DFT results

Crystal	Space group	Method	Result
Rb2NaPuBr6	P21/c	r²SCAN+rVV10	site moments (Pu) 4.80 μB
tetragonal NaNpS2	I41/amd	r²SCAN	site moments (Np) 3.67 μB; site moments (S) -0.04 μB
tetragonal MgFe2Pd9	P4/mmm	r²SCAN	site moments (Fe) 3.53 μB
tetragonal KPbPuCl6	P42nm	r²SCAN+rVV10	site moments (Pu) 4.71 μB
VRuRh6	P4/mmm	r²SCAN	site moments (V) 0.86 μB; site moments (Ru) 1.17 μB
triclinic Ag2PbCuBr6	P1	r²SCAN+U+rVV10	site moments (Cu) 0.34 μB
hexagonal Nb2VCo3	P63/mmc	r²SCAN	site moments (Nb) 0.12 μB; site moments (V) -0.23 μB
Ni3Cu	P63/mmc	r²SCAN	site moments (Ni) 0.63 μB
orthorhombic EuRuB4	Pbam	r²SCAN	site moments (Eu) 6.38 μB; site moments (Ru) -0.20 μB
EuCdP2O7	P-1	r²SCAN	site moments (Eu) 6.73 μB
rhombohedral CaPuBr6	R-3	r²SCAN+rVV10	site moments (Pu) 4.03 μB; site moments (Br) -0.04 μB
VOF	Pnma	r²SCAN+U	site moments (V) 1.60 μB
monoclinic C2H10F10N2Np2	C2/c	r²SCAN+rVV10	site moments (Np) 2.60 μB
BaSr4Zn	P4/mmm	r²SCAN	site moments (Ba) -0.07 μB; site moments (Zn) 0.11 μB
cubic MgCr2Se4	Fd-3m	r²SCAN	site moments (Cr) 2.95 μB; site moments (Se) -0.10 μB
orthorhombic Ni14IrCu	Amm2	r²SCAN	site moments (Ir) 0.59 μB; site moments (Cu) 0.05 μB